Calculations on InYAl2N4 (P-42m) (+1.5% biaxial strain in the (110) plane) with HSE06@PBE yield a computed band gap of 2.29 eV.

With PBE0@PBE, we obtain for CsLiSnN₂ (P4̄m2) ((001) plane strained biaxially by +1%, remaining dimensions unchanged) a computed band gap of 2.10 eV.

With LAK, we obtain for TiCrNb₂N₄ (P3m1) (P = 2.5 GPa) a computed band gap of 0.00 eV.

With HSEsol, we obtain for WMoBi2Cl2 (P-6m2) a computed band gap of 0.00 eV.

With r2SCAN, we obtain for TiNb₄VN₆ (Pmm2) a computed band gap of 0.00 eV.

Experimentally, unstrained SrSnO3 (perovskite, Pnma) has an optical gap of 4.06 eV. Calculations on SrSnO₃ (Imma) (ε_biax = +0.75% in the (001) plane) with HSE06@PBE yield a computed band gap of 2.93 eV.

Experimentally, KBiO3 (phase not stated) has a band gap of 2.04 eV. With SCAN, we obtain for cubic perovskite KBiO₃ a computed band gap of 0.00 eV.

With r²SCAN+D3(BJ), we obtain for Ag3CuIn8 (C222) (-4.5% biaxial strain in the (001) plane) a computed band gap of 0.00 eV.

With PBE, we obtain for NaScZr2O6 (Amm2) a computed band gap of 3.19 eV.

Calculations on GeBi₃SbSe₇ (P3m1) with GLLB-SC yield a computed band gap of 0.62 eV.

Experimentally, C (Fd-3m) has a band gap of 5.47 eV (diamond II). With GW (G₀W₀@PBE), we obtain for cubic diamond (C) a computed band gap of 5.52 eV.

Calculations on Hf2S3Se (P3m1) with r²SCAN+rVV10 yield a computed band gap of 0.80 eV.

With PBEsol, we obtain for InGa₂AlO₆ (R3) (uniaxial strain ε = -2% along [112̄0]) a computed band gap of 2.65 eV.

As measured, CuGaS2 (chalcopyrite, I-42d) has a band gap of 2.4 eV (direct). With HSEsol, we obtain for CuGaS₂ (Ama2) a computed band gap of 0.64 eV.

With HSE06@PBE, we obtain for a free-standing 2D crystal of Hf₄Se₃S₅ a computed band gap of 1.52 eV.

Calculations on Re₂SSe₂Te (P3m1) with rSCAN yield a computed band gap of 0.00 eV.

Calculations on TaAs (I4₁md) (ε_biax = -2.25% in the (001) plane) with HSE03 yield a computed band gap of 0.00 eV.

With HSE06, we obtain for Nb₆AsP₅ (C2) (uniaxial strain ε = +1% along [100]) a computed band gap of 0.00 eV.

Calculations on Pt₂Si₃ (P6₃/mmc) with LAK yield a computed band gap of 0.00 eV.

Calculations on Sc₂GaAlS₆ (R3) with GW (G₀W₀@PBE) yield a computed band gap of 2.67 eV.

Experiment gives unstrained HfSiO4 (amorphous) a band gap of 6.0 eV. With PBE0, we obtain for HfSiO₄ (Cmmm) (at the lattice parameters of TiSiO₄) a computed band gap of 4.18 eV.

With rev-vdW-DF2, we obtain for CdGeO₂ (P4mm) (P = 1 GPa) (remark: doubtful: it relaxed to a cell whose proportions differ from the given one's by over 8%) a computed band gap of 0.66 eV.

Calculations on Mg3ZnTe4 (P-43m) (-1% biaxial strain in the (111) plane) with PBE0@PBE yield a computed band gap of 3.29 eV.

With PBE+D3, we obtain for KO₃Br (R3m) (ε_biax = -3% in the (0001) plane) a computed band gap of 3.49 eV.